NiSi (MnP-type), (110) twin boundary, S on Si site (one solute atom per 0.68 nm²) was studied in r2SCAN (remark: not checked against measurements), where its solute binding energy at the most stable site relative to a substitutional site in bulk NiSi, negative if bound equals -0.30 eV.